Computed values

Q: What does PBEsol, for the best-conducting or the mean polarisation give for CaZnSb2 (P4/nmm) (wavelength: 633, thickness: 10)?
A: The lowest plasmon resonance energy (max-conductivity or avg. polarization) is 14.44 eV.

Task: estimate the r2SCAN, for the best-conducting or the mean polarisation result for Ca2Mg2Hg (I4/mmm).
Answer: lowest plasmon resonance energy (max-conductivity or avg. polarization) 8.56 eV

Q: What does r2SCAN, for the best-conducting or the mean polarisation give for BaInAl3 (I4mm) (remark: above a zero of ε1 at 1.23 eV that is too damped to count)?
A: The lowest plasmon resonance energy (max-conductivity or avg. polarization) is 11.72 eV.

Task: estimate the PBEsol, for the best-conducting or the mean polarisation result for RhPd4InSe (P4/mmm) (wavelength: 633, thickness: 10).
Answer: lowest plasmon resonance energy (max-conductivity or avg. polarization) 19.28 eV

Task: estimate the PBEsol, for the best-conducting or the mean polarisation result for Li2Sb (Pmmn) (wavelength: 555, thickness: 10) (remark: above a zero of ε1 at 2.67 eV that is too damped to count).
Answer: lowest plasmon resonance energy (max-conductivity or avg. polarization) 12.94 eV

Q: What does r2SCAN+rVV10, for the best-conducting or the mean polarisation give for BaCd2 (Imma)?
A: The lowest plasmon resonance energy (max-conductivity or avg. polarization) is 7.77 eV.

Task: estimate the r2SCAN, for the best-conducting or the mean polarisation result for zirconium diphosphide (Pnma) (remark: above a zero of ε1 at 0.36 eV that is too damped to count).
Answer: lowest plasmon resonance energy (max-conductivity or avg. polarization) 19.50 eV

Q: What does r2SCAN, for the best-conducting or the mean polarisation give for cubic ZrPt3 (remark: above a zero of ε1 at 0.39 eV that is too damped to count)?
A: The lowest plasmon resonance energy (max-conductivity or avg. polarization) is 12.85 eV.

Task: estimate the r2SCAN, for the best-conducting or the mean polarisation result for Ta2Nb3 (I4/mmm).
Answer: lowest plasmon resonance energy (max-conductivity or avg. polarization) 13.64 eV

Q: What does PBE, for the best-conducting or the mean polarisation give for RbAuC4 (P6/mmm) (wavelength: 1064, thickness: 10)?
A: The lowest plasmon resonance energy (max-conductivity or avg. polarization) is 1.44 eV and the threshold energy for interband transitions to give ε″ = 1 (most conductive or averaged polarisation) is 1.77 eV.

Task: estimate the r2SCAN, for the best-conducting or the mean polarisation result for CaCd2 (Fd-3m).
Answer: lowest plasmon resonance energy (max-conductivity or avg. polarization) 8.75 eV

Task: estimate the r2SCAN, for the best-conducting or the mean polarisation result for Y3ZnC (Cmcm) (remark: above a zero of ε1 at 1.63 eV that is too damped to count).
Answer: lowest plasmon resonance energy (max-conductivity or avg. polarization) 12.64 eV

Q: What does PBEsol, for the best-conducting or the mean polarisation give for Lu2SnC MAX phase (wavelength: 633, thickness: 10)?
A: The lowest plasmon resonance energy (max-conductivity or avg. polarization) is 15.65 eV.

Q: What does PBEsol, for the best-conducting or the mean polarisation give for Li3BaCd2 (P6/mmm) (wavelength: 555, thickness: 10)?
A: The lowest plasmon resonance energy (max-conductivity or avg. polarization) is 4.09 eV.

Task: estimate the r2SCAN, for the best-conducting or the mean polarisation result for MgPtSn (P42/mmc).
Answer: lowest plasmon resonance energy (max-conductivity or avg. polarization) 15.03 eV

Q: What does r2SCAN, for the best-conducting or the mean polarisation give for SnBiPo (P4/nmm) (wavelength: 250, thickness: 10)?
A: The lowest plasmon resonance energy (max-conductivity or avg. polarization) is 5.30 eV.

Task: estimate the PBE, for the best-conducting or the mean polarisation result for Li5Cu2Ge2 (P-3m1) (wavelength: 633, thickness: 10).
Answer: lowest plasmon resonance energy (max-conductivity or avg. polarization) 2.43 eV

Task: estimate the r2SCAN, for the best-conducting or the mean polarisation result for Mg2RuGe (F-43m) (remark: above a zero of ε1 at 1.32 eV that is too damped to count).
Answer: lowest plasmon resonance energy (max-conductivity or avg. polarization) 17.58 eV

Task: estimate the r2SCAN, for the best-conducting or the mean polarisation result for Mg3Pt3Sn2Ge (Imm2) (remark: above a zero of ε1 at 2.88 eV that is too damped to count).
Answer: lowest plasmon resonance energy (max-conductivity or avg. polarization) 15.77 eV

Q: What does r2SCAN, for the best-conducting or the mean polarisation give for K2Ba2Pt (P63/mmc) (wavelength: 633, thickness: 10)?
A: The lowest plasmon resonance energy (max-conductivity or avg. polarization) is 2.31 eV.

Task: estimate the PBEsol, for the best-conducting or the mean polarisation result for LiLu2Pd3 (P4/mmm) (wavelength: 633, thickness: 10).
Answer: lowest plasmon resonance energy (max-conductivity or avg. polarization) 10.84 eV

Task: estimate the r2SCAN, for the best-conducting or the mean polarisation result for rutile iridium oxide (remark: above a zero of ε1 at 1.79 eV that is too damped to count).
Answer: lowest plasmon resonance energy (max-conductivity or avg. polarization) 8.73 eV

Q: What does r2SCAN+rVV10, for the best-conducting or the mean polarisation give for ordered Ta0.5Nb0.5NI (Pmm2)?
A: The lowest plasmon resonance energy (max-conductivity or avg. polarization) is 2.29 eV.

Q: What does PBEsol, for the best-conducting or the mean polarisation give for Zr3P2Te (P63/mmc) (wavelength: 633, thickness: 10) (remark: above a zero of ε1 at 2.49 eV that is too damped to count)?
A: The lowest plasmon resonance energy (max-conductivity or avg. polarization) is 18.40 eV.